- hexagonal gallium nitride, Mn_Ga-V_N associate, charge -1, spin 2, about C1 symmetry, nucleus: Ga with 4 N at 1.92 to 1.96 Å, 5.36 Å from the atom with the most spin: r2SCAN on HSE06 geometries (remark: may be spin-contaminated) e²qQ/h for ⁶⁹Ga -5.78 MHz, atomic spin population (Voronoi partitioning) -0.006 electrons